Simulation summary

formula  space group  case  functional  remark  result
SbAsTeSe2  No. 160  substitutional N impurity at the Te site, at the chemical potential limit most favorable to the defect  r2SCAN+rVV10 with HSE06 band edges  -  formation energy with Fermi level at valence band top (charge 0) 3.07 eV; formation energy with Fermi level at valence band top (charge -1) 3.07 eV
stibnite antimony sulfide  No. 62  substitutional Te impurity at the Sb site, 4c site at fractional coordinates (0.03, 0.25, 0.17), growth optimized for forming this defect  r2SCAN+rVV10 with HSE06 band edges  -  formation energy with Fermi level at valence band top (charge +1) -0.51 eV; formation energy with Fermi level at valence band top (charge 0) 0.66 eV; formation energy with Fermi level at valence band top (charge -1) 1.55 eV
Cd2SnGeP4  No. 82  substitutional Al impurity at the Ge site, at the chemical potential limit most favorable to the defect  r2SCAN with HSE06 band edges  -  formation energy with Fermi level at valence band top (charge +1) 0.90 eV; formation energy with Fermi level at valence band top (charge 0) 0.90 eV; formation energy with Fermi level at valence band top (charge -1) 0.93 eV
BaSrAg2Te2F2  No. 99  vacancy on the F sublattice, at the chemical potential limit most favorable to the defect  r2SCAN with HSE06 band edges  -  formation energy with Fermi level at valence band top (charge +1) 0.48 eV; formation energy with Fermi level at valence band top (charge 0) 1.96 eV; formation energy with Fermi level at valence band top (charge -1) 4.35 eV
Mg2SnSiAs4  No. 82  vacancy on the Sn sublattice, at the chemical potential limit most favorable to the defect  r2SCAN+rVV10 with HSE06 band edges  further charges may be stable  formation energy with Fermi level at valence band top (charge -4) 8.93 eV
Be2SnGeAs4  No. 82  substitutional Al impurity at the Sn site, at the chemical potential limit most favorable to the defect  r2SCAN with HSE06 band edges  -  formation energy with Fermi level at valence band top (charge 0) 0.41 eV; formation energy with Fermi level at valence band top (charge -1) 0.44 eV
orthorhombic lanthanum scandate  No. 62  substitutional Mg impurity at the Sc site, at the chemical potential limit most favorable to the defect  r2SCAN with HSE06 band edges  -  formation energy with Fermi level at valence band top (charge +1) 1.08 eV; formation energy with Fermi level at valence band top (charge 0) 1.63 eV; formation energy with Fermi level at valence band top (charge -1) 2.19 eV
rock-salt MgS  Fm-3m  S vacancy, in the growth that favours it most  r2SCAN with HSE06 band edges  further charges may be stable  formation energy with Fermi level at valence band top (charge +2) -3.32 eV; formation energy with Fermi level at valence band top (charge +1) -1.23 eV; formation energy with Fermi level at valence band top (charge 0) 1.40 eV
chalcopyrite MgSnP2  -  vacancy on the Sn sublattice, at the chemical potential limit most favorable to the defect  r2SCAN with HSE06 band edges  further charges may be stable  formation energy with Fermi level at valence band top (charge +2) 1.13 eV; formation energy with Fermi level at valence band top (charge +1) 1.62 eV; formation energy with Fermi level at valence band top (charge 0) 2.20 eV; formation energy with Fermi level at valence band top (charge -1) 4.32 eV; formation energy with Fermi level at valence band top (charge -2) 6.28 eV; formation energy with Fermi level at valence band top (charge -3) 9.04 eV
Sr3Al2As4  No. 15  substitutional Cr impurity at the Al site, at the chemical potential limit most favorable to the defect  r2SCAN+rVV10 with HSE06 band edges  further charges may be stable  formation energy with Fermi level at valence band top (charge +2) 0.87 eV; formation energy with Fermi level at valence band top (charge +1) 0.35 eV; formation energy with Fermi level at valence band top (charge 0) 0.66 eV; formation energy with Fermi level at valence band top (charge -1) 1.35 eV; formation energy with Fermi level at valence band top (charge -2) 2.58 eV; formation energy with Fermi level at valence band top (charge -3) 5.00 eV
delafossite CuAlO2  R-3m  N on O's site, in the growth that favours it most  r2SCAN with HSE06 band edges  further charges may be stable  formation energy with Fermi level at valence band top (charge -1) 4.97 eV
RhGeTe  No. 61  vacancy on the Ge sublattice, at the chemical potential limit most favorable to the defect  r2SCAN with HSE06 band edges  -  formation energy with Fermi level at valence band top (charge 0) 2.40 eV; formation energy with Fermi level at valence band top (charge -1) 3.12 eV; formation energy with Fermi level at valence band top (charge -2) 3.97 eV; formation energy with Fermi level at valence band top (charge -3) 5.04 eV
AgZnVO4  No. 82  H interstitial defect, host decomposition products as atomic reservoirs  r2SCAN with HSE06 band edges  -  formation energy with Fermi level at valence band top (charge +1) -0.73 eV; formation energy with Fermi level at valence band top (charge 0) 1.96 eV; formation energy with Fermi level at valence band top (charge -1) 5.39 eV
cobalt diphosphide  No. 14  vacancy on the Co sublattice, at the chemical potential limit most favorable to the defect  r2SCAN with HSE06 band edges  further charges may be stable  formation energy with Fermi level at valence band top (charge +3) 4.08 eV; formation energy with Fermi level at valence band top (charge +1) 3.63 eV; formation energy with Fermi level at valence band top (charge 0) 4.12 eV
CaGa2As2  No. 194  substitutional Se impurity at the As site, at the chemical potential limit most favorable to the defect  r2SCAN with HSE06 band edges  -  formation energy with Fermi level at valence band top (charge +1) 1.65 eV
K2Na4Be2O5  No. 136  antisite K on the Na sublattice, Wyckoff 4d, x = 0, y = 0.5, z = 0.25, most favourable chemical potentials for this defect  r2SCAN with HSE06 band edges  -  formation energy with Fermi level at valence band top (charge 0) 0.26 eV
MgHgCd2Se4  No. 121  substitutional Fe impurity at the Mg site, at the chemical potential limit most favorable to the defect  r2SCAN+rVV10 with HSE06 band edges  -  formation energy with Fermi level at valence band top (charge +2) -0.13 eV; formation energy with Fermi level at valence band top (charge +1) -0.70 eV; formation energy with Fermi level at valence band top (charge 0) 0.25 eV; formation energy with Fermi level at valence band top (charge -1) 2.38 eV
Mg4SnSe6  No. 9  antisite Se on the Sn sublattice, at the chemical potential limit most favorable to the defect  r2SCAN+rVV10 with HSE06 band edges  -  formation energy with Fermi level at valence band top (charge +2) -0.91 eV; formation energy with Fermi level at valence band top (charge +1) 0.33 eV; formation energy with Fermi level at valence band top (charge 0) 1.36 eV; formation energy with Fermi level at valence band top (charge -1) 3.31 eV; formation energy with Fermi level at valence band top (charge -2) 5.26 eV
MgZn3Se4  P-43m  Cr on Mg's site, in the growth that favours it most  r2SCAN with HSE06 band edges  -  formation energy with Fermi level at valence band top (charge +2) -0.43 eV; formation energy with Fermi level at valence band top (charge +1) -0.16 eV; formation energy with Fermi level at valence band top (charge 0) 0.79 eV; formation energy with Fermi level at valence band top (charge -1) 3.01 eV
smithsonite (zinc carbonate)  -  substitutional Mg impurity at the Zn site, at the chemical potential limit most favorable to the defect  r2SCAN with HSE06 band edges  -  formation energy with Fermi level at valence band top (charge 0) -0.09 eV
Zn2GeSiN4  No. 82  vacancy on the N sublattice, host decomposition products as atomic reservoirs  r2SCAN with HSE06 band edges  -  formation energy with Fermi level at valence band top (charge +3) -0.84 eV; formation energy with Fermi level at valence band top (charge +2) -0.24 eV; formation energy with Fermi level at valence band top (charge +1) 0.38 eV; formation energy with Fermi level at valence band top (charge 0) 3.51 eV; formation energy with Fermi level at valence band top (charge -1) 7.08 eV
Cd2OSe  No. 122  vacancy on the Se sublattice, at the chemical potential limit most favorable to the defect  r2SCAN with HSE06 band edges  further charges may be stable  formation energy with Fermi level at valence band top (charge +2) -1.51 eV; formation energy with Fermi level at valence band top (charge +1) -0.71 eV; formation energy with Fermi level at valence band top (charge 0) 0.12 eV
pyrite-type MgSe2  -  substitutional Br impurity at the Se site, at the chemical potential limit most favorable to the defect  r2SCAN with HSE06 band edges  -  formation energy with Fermi level at valence band top (charge +1) 0.77 eV; formation energy with Fermi level at valence band top (charge 0) 1.24 eV; formation energy with Fermi level at valence band top (charge -1) 2.62 eV
RbGaCr2O8  No. 12  antisite Cr on the Ga sublattice, host decomposition products as atomic reservoirs  r2SCAN with HSE06 band edges  further charges may be stable  formation energy with Fermi level at valence band top (charge +3) -1.22 eV; formation energy with Fermi level at valence band top (charge +2) -1.72 eV; formation energy with Fermi level at valence band top (charge +1) -1.41 eV; formation energy with Fermi level at valence band top (charge 0) -0.06 eV; formation energy with Fermi level at valence band top (charge -1) 3.90 eV